DFT results

Calculations on the reaction O-H* + NbCl5 → O-NbCl4* + HCl (first ligand exchange) on (101) face of α-cristobalite (SiO2) bearing 4.9 single silanols (≡Si–OH) per square nanometre (periodic cell with a 1.63 nm² cross section) with r2SCAN+rVV10 yield a length of the new Nb-O bond in the product of 1.83 Å.